Calculated properties

compound & symmetry & system & theory & remark & result \\
\hline
product complex of the gas-phase reaction Ru(EtCp)(dmpd) + Si(NH2)4 → Ru(NHSi(NH2)3)(dmpd) + EtCpH & - & singlet; second reactant: a molecular model of an amino group; surface modeled: silicon nitride; EtCpH: 1-ethylcyclopentadiene, dmpd: 2,4-dimethylpentadienyl & PW6B95-D3(BJ)//ωB97X-D3(BJ) & not checked against measurements & ΔH(298 K) relative to separated reactants 124.8 kJ mol⁻¹ \\
polar orthorhombic Hf₀.₅Zr₀.₅O₂ with both Ge substitution (6.25% of cation sites) and uncompensated O-site vacancies (1.56% of O sites) & - & stress-free, one quasi-random Hf15Zr15Ge2O63 cell & r²SCAN+rVV10 & not checked against measurements & K_VRH 197 GPa; VRH shear modulus 101 GPa \\
gas-phase abstraction Si(CH3)3(N(CH3)2) + H → Si(CH2)(CH3)2(N(CH3)2) + H2 & - & - & ωB97X-D3(BJ) & - & R_C–H (reacting bond in reactant 1) 1.10 angstrom; Mayer bond order of the first reactant's reacting carbon–hydrogen bond 0.92; reaction-centre C charge in the first reactant by Hirshfeld partitioning -0.24 e \\
ZrO2 & Pca21 & B on O's site, on the 4a site with 4 Zr + 3 O neighbours at a mean 2.35 Å & DFT-r2SCAN & - & QTAIM charge of the B atom with the defect in the +3 charge state 1.37 e; QTAIM charge of the B atom with the defect in the +1 charge state 0.35 e; QTAIM charge of the B atom with the defect in the -3 charge state -1.60 e \\
surface reaction of acac ligands with adsorbed H₂O to adsorbed Hacac and OH on Ir(111) & - & Hacac: acetylacetone (enol), acac: acetylacetonate & optB88-vdW//rev-vdW-DF2 & the same calculation in rev-vdW-DF2 missed its lab check; the top lies below the separated reactants or products & activation energy relative to the separately adsorbed reactants 0.17 eV \\
a free-standing (100) film of 2 cation layers cut from monoclinic (P21/c) Hf0.5Zr0.5O2 & - & Hf and Zr in alternate planes, bare & r²SCAN on r²SCAN+rVV10 geometries & not checked against measurements & surface energy (mean of both faces) 1.7 J m-2; relative energy ΔE referenced to monoclinic P21/c bulk 1460.0 meV per cation; absolute vacuum-level difference between the two surfaces 0.00 eV \\
interstitial H in amorphous In-Ga-Zn oxide (In:Ga:Zn = 4:2:3) & - & 168-atom sample no. 3 & HISS + transition-state theory with r²SCAN prefactors & a learned potential made the glass; the activation energy is too high, to judge by measurements; corrected for the glass's own relaxation & log D (base 10, D in cm²/s) at 100 °C with EF pinned at the CBM and trapping in the -1 charge state -20.0; log D (base 10, D in cm²/s) at 200 °C with EF pinned at the CBM and trapping in the -1 charge state -16.0; log D (base 10, D in cm²/s) at 300 °C with EF pinned at the CBM and trapping in the -1 charge state -13.4; log D (base 10, D in cm²/s) at 400 °C with EF pinned at the CBM and trapping in the -1 charge state -11.5 \\
a-In–Ga–Zn–O with cation ratio In:Ga:Zn = 1:3:2 & - & Zn atom (bonded to 4 O; 3.11 Å from the defect) at an O vacancy holding one H (charge -1; as H on metal; the missing O was bonded to 2 Ga and 1 Zn; nearest metals Zn at 1.2 Å, Ga at 1.8 Å, Ga at 2.2 Å, Zn at 3.1 Å and Zn at 3.6 Å) & LAK on r²SCAN geometries & such values missed their lab check; a learned potential made the glass; metals trap two of the electrons, and in HSE06 such forms are almost never as stable as charge +1; includes a lasting rearrangement of the glass & ⁶⁷Zn quadrupole coupling constant (C_Q) 28.2 MHz \\
low-cristobalite SiO₂(101) carrying 4.9 single (non-geminal) silanols per nm² & - & reaction O-[C3H9Si]* + Ru(EtCp)2 → O-Ru(EtCp)* + [C3H9Si]EtCp (Ru(EtCp)2 = bis(ethylcyclopentadienyl)ruthenium) at a full inhibitor layer of (dimethylamino)trimethylsilane (bound by SiMe3(NMe2) + H* → SiC3H9* + C2H7N; 2.5 per nm²), less one molecule per cell,, 1.63 nm² cell & ωB97M-V//r²SCAN+rVV10 & not checked against measurements & energy of the adsorbed products relative to the separated reactants 2.60 eV \\
Al(CH3CH(CH2)CH3)3 adsorbed on Al-terminated θ-CuAl2(001) precovered with 1.6 CH3CH(CH2)CH3 per nm² & - & 1.83 nm² cell & rev-vdW-DF2 & the layer rearranges into a lower form than its reference; an adsorbed state may be short-lived; it may split as it lands & net Bader charge of the adsorbate -0.37 e; adsorbate-induced work function change -0.15 eV; highest harmonic vibrational frequency of the adsorbate 3011 cm⁻¹ \\
Mo(N(CH3)2)(NH) adsorbed on Mo/N-terminated β-Mo2N(001) & - & - & RPBE//rev-vdW-DF2 & the same calculation in rev-vdW-DF2 missed its lab check & energy of formation from Mo(s), CH₄(g), NH₃(g) and H₂(g) 2.49 eV \\
Ti2InN & P63/mmc & r2SCAN structure & HSE06 + Boltzmann transport with a constant mean free path & the same calculation in r2SCAN missed its lab check & apparent carrier concentration from the magnitude of the mean Hall coefficient at 295 K 1.67 ×10²² cm⁻³; Hall mobility at 295 K divided by the mean free path in nm 2.21 cm2/V·s \\
cyclo[C(CHC)CHCHCHCH](ads) → CHCHCHC(CH)CHC(ads) on Ru(0001) & - & - & r²SCAN+rVV10//rev-vdW-DF2 & the same calculation in rev-vdW-DF2 missed its lab check & reaction barrier measured from the adsorbed reactant 1.00 eV \\
rhombohedral lithium metatantalate (LiTaO₃) & R3c, No. 161 & LiNbO3-type structure, in tension along [10-11], other stresses relaxed & DFT-r2SCAN & past the first instability in r2SCAN & true stress at 15% tensile strain 15.0 GPa; true stress at 17.5% tensile strain 15.6 GPa; true stress at 18.9% tensile strain 15.8 GPa; true stress at 20% tensile strain 15.7 GPa; true stress at 21.2% tensile strain 15.4 GPa; true stress at 22.5% tensile strain 14.7 GPa \\
gas-phase dissociation HNsBu2 → CH3CH2CH(CH3)NH + CH3CHCH2CH3 & - & parent molecule: di-sec-butylamine & r²SCAN-D4//ωB97X-D3(BJ) & not checked against measurements & ΔE_diss(0 K) 3.00 eV \\
amorphous InGaZnO4 & - & Zn atom (bonded to 4 O; to 5 O without the defect; 2.29 Å from the defect) at an O vacancy holding one H (charge +1; as H on metal; the missing O was bonded to 1 In, 1 Ga and 2 Zn; nearest metals Zn at 2.1 Å, Ga at 2.1 Å, In at 2.1 Å, Zn at 2.3 Å and Zn at 3.3 Å) & HSE06 on r²SCAN geometries & such values missed their lab check; a learned potential made the glass & ⁶⁷Zn quadrupole coupling constant (C_Q) 30.2 MHz \\
Pca2_1 ZrO₂:(Al,Y) with 3.12% Al and 3.12% Y on the cation sublattice and 1.56% charge-compensating V_O on the O sublattice & - & stress-free, one quasi-random Zr30AlYO63 cell & DFT-PBEsol & not checked against measurements & K_VRH 195 GPa; VRH shear modulus 93 GPa \\
gaseous tBuOH & - & name: tert-butanol & binary-encounter-Bethe (BEB) theory on Hartree-Fock orbitals with an ωB97M-V threshold & - & maximum total electron-impact ionization cross section 12.2 Å² \\
SiMe2(NMe2)2 adsorbed on bare monoclinic HfO2(-111) & - & coverage 0.76 per nm², reacted: split into SiC4H12N (on Hf and O) and C2H6N (on Hf), 1 Si-N bond opened & ωB97M-V//r²SCAN+rVV10 & not checked against measurements; other products may be lower & reactive chemisorption energy, gas-phase reference (negative = exothermic) -2.84 eV \\
gaseous TiCl(OH)2⁺ & - & singlet, cation of: chlorodihydroxotitanium & ωB97X-D3(BJ) & - & Ti–Cl interatomic distance 2.127 angstrom; titanium–oxygen distance (centre to ligand) 1.710 angstrom; Cl–Ti–O interatomic angle 114 degrees; angle between two Ti–O bonds 116 degrees \\
the reaction C2H5* → CH3CH* + H* on Si-terminated TiSi(210) (axes b < c < a) & - & - & optB88-vdW//rev-vdW-DF2 & the same calculation in rev-vdW-DF2 missed its lab check; the barrier may be too low, as DFT didn't follow the whole path & reaction barrier measured from the adsorbed reactant 0.75 eV \\
NiAl(110), terrace coverage 6.5 Cl/nm² & - & etch step *AlCl2 + *Cl → AlCl3(g) (the Al is an adatom, and takes Cl from the terrace), 0.92 nm² cell & RPBE//r²SCAN+rVV10 & not checked against measurements; another form of the site takes a further ligand with no barrier; no saddle was found & Ea,overall (largest rise from any state to a later one, incl. desorption) 0.16 eV \\
C_i near the SiO₂/4H-SiC(11̄00) interface & - & 0.9 Å into the 4H-SiC from interface 1, bonded to 3 C at charge +2, bonded to 3 C + 1 Si at charge -4 & TASK & one site in one model; a metastable level in HSE06; includes a wider rearrangement of the stack; the defect moves or rebonds away from this site; not converged with the cell's size; an unsure charge correction; the same calculation in HSE06 missed its lab check & E(-1/-2) − EV in terms of the 4H-SiC valence band edge 0.75 eV \\
the gas-phase reaction GaH2(vinyl) → GaH2 + vinyl & - & - & r²SCAN-D4//PBE0-D3(BJ) & not checked against measurements & bond dissociation enthalpy, ΔH_298 329.5 kJ mol⁻¹ \\